Simulation summary

pyrite-type SiN<sub>2</sub>, point defect Ag<sub>Si</sub>, sublattice concentration 1/16 by vdW-DF-cx (remark: doubtful: it includes the strain energy of another functional's geometry) -> substitution energy E<sub>sub</sub> 7.9 eV